BaAl2Si2 (space group I4/mmm), (101) surface, ending in half a plane of Ba over Al
functional: r²SCAN
E_vac − EF: 2.52 eV